Computed values

β-Ga2O3, (C(O)–H(i)) defect complex, on the O site with 3 Ga neighbours at a mean 1.91 Å, net spin 1 μB at charge 0 and 0 μB at charge -1 / HISS + one-dimensional multiphonon theory with HSE06 coupling (remark: one charge is never the lowest (negative U); the host also self-traps holes; from an extrapolated curve; other routes probably dominate; such values missed their lab check badly, and real capture can be far faster) / σ_p (direct multiphonon, 300 K, q = -1): 8.6e-22 cm²
alpha-Ge, (As(Ge)–V(Ge)) defect complex, at the measured lattice, charge -2, spin 1/2, about Cs symmetry, nucleus: Ge with 4 Ge at 2.46 to 2.53 Å, 2.53 Å from the atom with the most spin, mean of 2 alike / HSE (remark: probably depends on the cell's size; sensitive to the k-mesh; the isotropic part lacks core polarization) / isotropic component of the germanium-73 hyperfine tensor: -26.5 MHz / b(⁷³Ge) (hyperfine tensor with A∥ = a + 2b): -3.48 MHz
a-In-Ga-O (cation ratio In:Ga = 1:5), O atom (bonded to 3 Ga at 1.80 to 2.00 Å), defect-free, quenched sample 7 / r²SCAN (remark: such values missed their lab check; a learned potential made the glass) / C_Q(¹⁷O): 5.32 MHz / quadrupolar asymmetry parameter η_Q: 0.22
theta-phase CuAl2, (101)[010] symmetric tilt GB, Zr on Al site, substituting for Al 2.9 Å from the boundary plane, one solute atom per 0.92 nm² / r²SCAN (remark: not checked against measurements; a lower structure of the clean boundary exists; the solute relaxes over 1 Å off that site) / segregation energy E_seg (zero: solute substituting in bulk CuAl2, negative: bound): -0.10 eV